{"compound": "Zn-Al compound Zn₃Al", "space_group": "P6̄m2", "method": "WC", "lowest optical phonon at the zone centre (negative if imaginary) [cm⁻¹]": 67.31}